crystal	case	theory	remark	¹⁷O quadrupole coupling constant (C_Q) [MHz]
low-density amorphous InGaZnO₄ (4.75 g/cm³)	O atom (bonded to 2 Ga and 1 Zn at 1.81 to 1.97 Å), pristine structure from quench run 7	HSE06 on r2SCAN geometries	such values missed their lab check; a learned potential made the glass	4.91